First-principles data

crystal	system	functional	remark	result
HF attack on the phosphosilicate glass (PSG) model cluster SiF₃-OPO(OH)₂ in water with rupture of the Si–O bond	3 further explicit waters, etchant at 1 mol/L, associative path	LC-ωPBE-D3(BJ)/SMD//B3LYP-D4	this method missed its lab check	Gibbs energy of the product complex relative to the separated reactants (25 °C) -44.8 kJ/mol
bare Ru(0001)	band of the in-plane vibration of H bonded to three Ru (the higher in wavenumber of 2 such; 6 modes per cell) at the reacting site after the step SiH2* → SiH* + H* (earlier: SiH4 dissociates at its bond to H, then the fragment gives H to the face), 1.0 nm² cell	r²SCAN+rVV10	not checked against measurements; one H had left the Si atom beforehand, which the equation doesn't show; the product may have lower forms	infrared intensity (per cell, field normal to the surface) 0.9 km/mol
α-cristobalite SiO2(101) with 2.4 OSiMe3 and 2.4 OH per nm²	N atom (in a molecule with no bond to the surface; bonded to C and W; one of 2 alike) of intact adsorbed W(NtBu)2(NMe2)2, coverage 0.61 per nm²	HSE06 ΔSCF on r²SCAN+rVV10 geometries	not checked against measurements; one of several forms of this termination	core-level N 1s binding-energy shift (relative to N bonded to C and W in gaseous W(NtBu)2(NMe2)2) -0.75 eV
dissociation of adsorbed CH₂CHCH(CH₂)O into adsorbed CH₂CHCHCH₂ and O on Ir(100)	-	optB88-vdW//rev-vdW-DF2	the same calculation in rev-vdW-DF2 missed its lab check	activation barrier from the adsorbed reactant 0.64 eV
electron-attachment-induced CO loss from gas-phase Co(CF₃)(CO)₃ giving Co(CF₃)(CO)₂⁻	-	ωB97M-V//ωB97X-D3(BJ)	not checked against measurements; the double hybrid and the other functionals disagree; a ground state's spin is unsure	thermochemical threshold energy at 0 K -0.98 eV
WBr₅ on Si-terminated tetragonal WSi₂(112) with 7.2 preadsorbed H atoms per nm²	1.24 nm² cell	RPBE//rev-vdW-DF2	the same calculation in rev-vdW-DF2 missed its lab check on clean surfaces; the layer rearranges into a higher form than its reference, and a lower one may exist	adsorption energy (negative if bound) 0.19 eV; change in adsorption energy from the clean surface (positive if weaker) 1.94 eV
bare β-Mo2N(001)	ordered monolayer of the thiol C18H38S (R-SH → RS* + ½ H2, R = octadecyl)	r²SCAN+rVV10 on rev-vdW-DF2 geometries	this kind of calculation missed its lab check; r2SCAN+rVV10's magnetism here may be an artefact	packing density with the lowest energy per molecule (out of 3.69 and 5.54) 3.69 molecules/nm²
interstitial Mn in amorphous Al₂O₃	charge 0, mean over cells	r²SCAN	a learned potential made the glass; charge or spin leaves the guest in some cells; an electronic state is unsure	Bader charge of Mn (at the transition state of migration) 1.13 e; net spin moment (at the transition state of migration) 5 μB; distance from Mn to its nearest atom (at the transition state of migration) 1.97 Å; strain energy of the glass (at the transition state of migration) 6.12 eV